DFT results

With PBEsol, we obtain for ZnPtCoZr [F-43m] (constrained to the ZrCoNiZn lattice) a lowest zone-centre optic mode frequency (negative when imaginary) of 172.0 1/cm.

With PET-OMat-S (machine-learned potential), we obtain for CdCu2I4 [P-42m] a lowest zone-centre optic mode frequency (negative when imaginary) of 41.48 1/cm.

With SevenNet-l3i5 (machine-learned potential), we obtain for Cu2Pt3 [P-3m1] a lowest zone-centre optic mode frequency (negative when imaginary) of 44.64 1/cm.

Calculations on Hf2GeN [P63/mmc] ((0001) plane strained biaxially by -2.4%) with HSE06 yield a lowest zone-centre optic mode frequency (negative when imaginary) of 62.33 1/cm.

Calculations on K2NiF4-type Ca2SiO4 (shear strain of +4.5% between the [001] and [100] directions) with r2SCAN yield a lowest zone-centre optic mode frequency (negative when imaginary) of 200.4 1/cm.

With PBEsol, we obtain for ScAlGe2O7 [C2] a lowest zone-centre optic mode frequency (negative when imaginary) of 28.60 1/cm, an average ε∞ of 3.773 and a direction-averaged n(0) of 1.942.

With rev-vdW-DF2, we obtain for ZrRu3B [Pm-3m] a lowest zone-centre optic mode frequency (negative when imaginary) of 140.8 1/cm.

Calculations on SnBa3O4 [I4/mmm] with HSE06 yield a lowest zone-centre optic mode frequency (negative when imaginary) of -424.9 1/cm.

Calculations on MnSn2O4 [P42/mbc] with CHGNet 0.3.0 (machine-learned potential) (remark: not the ground state) yield a lowest zone-centre optic mode frequency (negative when imaginary) of -203.2 1/cm.

With r2SCAN, we obtain for AlTi2C [R-3m] ((11-20) plane strained biaxially by -1.5%) a lowest zone-centre optic mode frequency (negative when imaginary) of 191.2 1/cm.

Calculations on NaK2P [F-43m] with MACE-MPA-0 (machine-learned potential) yield a lowest zone-centre optic mode frequency (negative when imaginary) of 99.22 1/cm.

With HSE06, we obtain for Sn5Si2C [P3m1] (at 2 GPa) a lowest zone-centre optic mode frequency (negative when imaginary) of 32.91 1/cm.

Calculations on Al3CuNiCo [P3m1] with SevenNet-0 (machine-learned potential) yield a lowest zone-centre optic mode frequency (negative when imaginary) of 73.90 1/cm.

With PBEsol, we obtain for WSi3C4 [Amm2] ((001) plane strained biaxially by -4.5%) a lowest zone-centre optic mode frequency (negative when imaginary) of 122.0 1/cm.

Calculations on InSeH [P1] with HSE06+D3(BJ) yield a lowest zone-centre optic mode frequency (negative when imaginary) of 39.87 1/cm.

Calculations on GaAl4P2As3 [I-4m2] (+1.5% uniaxial strain along [110], other dimensions held) with r2SCAN yield a lowest zone-centre optic mode frequency (negative when imaginary) of 78.64 1/cm, an average ε∞ of 8.341 and a direction-averaged n(0) of 2.888.

With PET-OMat-S (machine-learned potential), we obtain for Ta2Nb2CN [Imm2] a lowest zone-centre optic mode frequency (negative when imaginary) of 120.5 1/cm.

Calculations on Al3GaN2P2 [P3m1] (under biaxial strain of +4.5% in the (0001) plane, other dimensions fixed) with MACE-MPA-0 (machine-learned potential) yield a lowest zone-centre optic mode frequency (negative when imaginary) of 90.35 1/cm.

Calculations on In2Se2BrI [Cm] (constrained to the In2Te2BrI lattice) with rVV10 yield a lowest zone-centre optic mode frequency (negative when imaginary) of 22.46 1/cm.

Calculations on CdY2Ag [P4/mmm] (-2.4% biaxial strain in the (001) plane) with PBEsol (remark: doubtful: differences from other cells or methods may come from unequal k-meshes, smearings or other settings) yield a lowest zone-centre optic mode frequency (negative when imaginary) of 86.42 1/cm.

Calculations on Sb4O7 [P-1] with MACE-MPA-0+D3(BJ) (machine-learned potential) yield a lowest zone-centre optic mode frequency (negative when imaginary) of 52.26 1/cm.

With PET-MAD-S 1.6 (machine-learned potential), we obtain for AlInSc2N4 [C2/m] (ε = -2.4% along [100], all other strain components zero) a lowest zone-centre optic mode frequency (negative when imaginary) of 180.7 1/cm.

Calculations on Sc2PBi [P63/mmc] with HSE06 yield a lowest zone-centre optic mode frequency (negative when imaginary) of 60.24 1/cm.

With LDA, we obtain for GaInAl2AsSb3 [Amm2] a lowest zone-centre optic mode frequency (negative when imaginary) of 31.57 1/cm.